{"compound": "ScAlN2", "space_group": "P4/mmm", "method": "PBE", "mixing energy relative to ScN and AlN in the Fm-3m structure [meV atom⁻¹]": 178.0, "polycrystalline shear modulus in the Voigt-Reuss-Hill approximation [GPa]": 167.3, "E_Hill [GPa]": 397.4, "Poisson's ratio (Hill)": 0.188, "isotropic aggregate V_P [km/s]": 10.33, "transverse sound velocity v_t of the polycrystalline aggregate [km/s]": 6.404}